Simulation summary

crystal & space group & system & theory & remark & result & experimental value \\
\hline
ScB2N3 & R32 & - & PET-OMat-S (machine-learned potential) & doubtful: it includes the strain energy of another functional's geometry & heat of formation -0.89 eV atom⁻¹ & - \\
Tl$_2$ScP$_2$As & P-6m2, no. 187 & - & PBE+D3(BJ) & - & average volume per atom 28.1 Å3/atom & - \\
Ga$_2$In$_3$Sb$_5$ & R3m, no. 160 & - & PBEsol & - & a-axis lattice constant 4.499 Å; cell parameter along the c axis 55.15 Å; ρ 5.630 g/cc; mean NN distance 2.719 Å; shortest Sb–neighbor distance in the first coordination shell 2.650 Å; longest Sb bond length in the first coordination shell 2.821 Å & - \\
NbYO$_4$ & P2$_1$, no. 4 & -3% biaxial strain in the (001) plane & TPSS & - & CBM effective mass 1.64 m_0 & - \\
SnO$_2$ & C2/c, no. 15 & - & HSE06 & - & calculated E$_g$ 2.60 eV & SnO2 (P42/mnm): band gap = 3.6 eV (n-type) \\
TiSiC$_2$ & P3m1, no. 156 & - & PET-OMat-S+D3(BJ) (machine-learned potential) & - & heat of formation -0.14 eV atom⁻¹ & - \\
Cd$_4$S$_3$Se & Cm, no. 8 & at 4 GPa & HSE06@PBE & - & calculated E$_g$ 1.89 eV & - \\
KScHf2O6 & Pmm2 & - & MACE-MPA-0 (machine-learned potential) & - & lowest optical phonon frequency at Γ (imaginary shown as negative) -143.9 cm^-1 & - \\
W$_2$GeSi$_3$ & Amm2, no. 38 & +2% uniaxial strain along [100] & PBEsol & - & calculated E$_g$ 0.00 eV & - \\
HgCs$_2$S$_2$ & Pbam, no. 55 & +2.4% biaxial strain in the (010) plane & PBEsol & - & calculated E$_g$ 2.25 eV & - \\
GeSi$_3$O$_8$ & Pmmm, no. 47 & - & PW91 & - & average volume per atom 8.6 Å3/atom & - \\
GdErV2O8 & I-4m2 & +1.2% shear strain between [110] and [001] & PBE & - & mean NN distance 1.822 Å; shortest O–neighbor distance in the first coordination shell 1.716 Å; longest O bond length in the first coordination shell 1.722 Å & - \\
B2 RbCl & - & +2.4% biaxial strain in the (110) plane, other dimensions held & PBEsol & - & E$_{strain}$ 4.119 meV/atom; mean in-plane stress σ$_∥$ (positive = tensile) 0.973 GPa & - \\
Sn$_2$Ge$_2$SeS$_2$Te & Pm, no. 6 & - & rev-vdW-DF2 & - & a-axis lattice constant 4.652 Å; lattice parameter b 3.989 Å; cell parameter along the c axis 11.16 Å; ρ 5.238 g/cc; mean NN distance 2.593 Å; conventional-cell β 90.08 ° & - \\
Ta$_3$ZrN$_4$ & R-3m, no. 166 & at 2 GPa & PBEsol & - & density of states within about 0.2 eV of the Fermi energy 0.410 states/eV per atom & - \\
AlGa$_5$N$_6$ & R3, no. 146 & - & PET-OMAD-S (machine-learned potential) & - & heat of formation -0.76 eV atom⁻¹ & - \\